Simulation summary

(110)-oriented NbCoCuIn surface (F-43m, cubic), 6.5 Å film | DFT-r2SCAN | work function 4.5 eV
Ti2Ru3IrAl2 (P4/mmm, tetragonal), neutral V_Ti, 32-atom cell, from the pure elements | DFT-PBEsol | defect formation energy 5.1 eV
ZrFeCoGa (F-43m, cubic) | BEEF-vdW | density of states within about 0.4 eV of the Fermi level 0.513 states/eV per atom
ordered Sn0.25Si0.75 (P1, triclinic), neutral V_Si (site 4 of 6), 32-atom cell, Si-rich | DFT-HSE06 (remark: doubtful: it includes the strain energy of another functional's geometry) | defect formation energy 3.1 eV
Ti4CP2N (P-3m1), As substituting for P, 1 in 8 | PET-MAD-S 1.6 (machine-learned potential) | substitution energy 0.5 eV
Pt2Ag (P3, trigonal), neutral Pt_Ag (next to 3 Ag and 9 Pt), 36-atom cell | DFT-r2SCAN | mean outward shift of the defect site's first shell of neighbours -0.013 Å | largest shift of a host atom 0.024 Å
RbTlI2 (R3m, rhombohedral) | DFT-PBEsol | lowest optical phonon at the zone centre (negative if imaginary) 39.18 cm⁻¹
Mg4Au2Zn (R-3m, rhombohedral), neutral Au_Mg (11-fold site), 28-atom cell | HISS | density of states within about 0.4 eV of the Fermi level 0.263 states/eV per atom